Calculated properties

TiTa2NbC4 (R3m), +2% biaxial strain in the (0001) plane by DFT (r2SCAN) -> density of states within about 0.2 eV of the Fermi level 0.307 states/eV per atom
rhombohedral Cd$_4$MnSe$_5$ (R3m), under 2 GPa by DFT (PBE) -> density of states within about 0.2 eV of the Fermi level 0.008 states/eV per atom, largest spin moment on one atom 4.141 μB